Simulation summary

SrRuP (P4/nmm), neutral missing Sr atom (v_{Sr}), pure-element reservoirs, 24-atom supercell
functional: vdW-DF3-opt2
remark: doubtful: it includes the strain energy of another functional's geometry
E_form: 2.4 eV

PdAu12Ag3 (P4/mmm), neutral missing Au atom (v_{Au}) (site 5 of 5), pure-element reservoirs, 32-atom supercell
functional: TM
remark: doubtful: it includes the strain energy of another functional's geometry
E_form: 1.1 eV